Within HSE06 hybrid DFT, a neutral antimony vacancy defect (site 2 of 3) in Ga3AlAsSb3 (space group P1, No. 1) (32-atom cell) is found to have a calculated E_LUMO − E_HOMO of 0.000 eV.
Within HSE06 hybrid DFT, a rhodium atom occupying an aluminum lattice site in chalcopyrite AgAlSe2 (space group I-42d, No. 122) (1 in 8) is found to have a calculated E_LUMO − E_HOMO of 0.000 eV, a net magnetic moment of the simulation cell (spin only) of 2 μB and a highest spin moment of any atom of 1.345 μB.
Within HSE06 hybrid DFT, CdGa4Bi4S (space group Cm) is found to have a calculated E_LUMO − E_HOMO of 0.065 eV.
Within GW (G₀W₀@r²SCAN), neutral interstitial carbon in ordered Sn0.125Si0.875C (space group C2, No. 5) (48-atom cell) is found to have a calculated E_LUMO − E_HOMO of 0.809 eV.
A silicon atom occupying an aluminum lattice site in InGa2AlSb4 (space group I-42m, No. 121) (1 in 5) was studied in HSE06 hybrid DFT, where its calculated E_LUMO − E_HOMO equals 0.000 eV.
A tin atom occupying an indium lattice site in ZnInNO (space group Pmc21, No. 26) (1 in 8) was studied in r²SCAN+rVV10, where its calculated E_LUMO − E_HOMO equals 0.000 eV.
Neutral interstitial arsenic in In2Al2AsSb3 (space group P1, No. 1) (32-atom cell) was studied in vdW-DF2, where its calculated E_LUMO − E_HOMO equals 0.083 eV.
An indium atom occupying a copper lattice site in stannite Cu2HgSiTe4 (space group I-42m, No. 121) (1 in 8) was studied in DFT-LDA, where its calculated E_LUMO − E_HOMO equals 0.000 eV.